- SrLaAlO$_{4}$ (I4mm, No. 107): r²SCAN + spin-orbit coupling magnitude of the valence-band spin splitting 49 meV, spin splitting Δ$_{CB}$ 0.00 meV
- RbV(HPO$_{3}$)$_{2}$ (Cmc2$_{1}$, No. 36): r²SCAN+U stiffness matrix element C$_{11}$ 176 GPa, stiffness matrix element C$_{12}$ 57.7 GPa, stiffness matrix element C$_{13}$ 22.5 GPa, stiffness matrix element C$_{22}$ 162 GPa, stiffness matrix element C$_{23}$ 23.0 GPa, stiffness matrix element C$_{33}$ 39.8 GPa
- Er$_{5}$Mg$_{24}$ (I$\bar{4}$3m, No. 217): DFT-r2SCAN reflectance dip wavelength 510 nm, reflectivity at the dip wavelength 67 %
- CsFeInCl$_{6}$ (C2, No. 5): r²SCAN+U+rVV10 formation enthalpy -1.55 eV atom⁻¹
- SrAgCuSe$_{2}$ (C2/m, No. 12): DFT-r2SCAN (remark: elastically unstable) stiffness matrix element C$_{11}$ 58.1 GPa, stiffness matrix element C$_{12}$ 18.8 GPa, stiffness matrix element C$_{13}$ 34.8 GPa, stiffness matrix element C$_{22}$ 116 GPa, stiffness matrix element C$_{23}$ 51.8 GPa, stiffness matrix element C$_{33}$ 75.0 GPa
- Y$_{3}$Ag$_{4}$Si$_{4}$ (Immm, No. 71): DFT-r2SCAN Bader volume averaged over Y sites 15.7 Å³, Bader volume averaged over Ag sites 19.7 Å³, Bader volume averaged over Si sites 21.4 Å³
- Au$_{2}$Al$_{2}$Se$_{3}$S (C2, No. 5): DFT-r2SCAN ∂E$_{g}$/∂p -53.8 meV/GPa, calculated volume deformation potential of the band gap a$_{V}$ 1.72 eV, calculated volume deformation potential of the minimum direct band gap 3.34 eV, bulk modulus 32.0 GPa
- Ti$_{2}$PdAl$_{3}$ (P6$_{3}$/mmc, No. 194): DFT-r2SCAN abs. cross section per particle volume (small sphere in water, 400–700 nm) 17 μm²/μm³, abs. cross section per particle volume (small sphere in water, 700–1350 nm) 5.1 μm²/μm³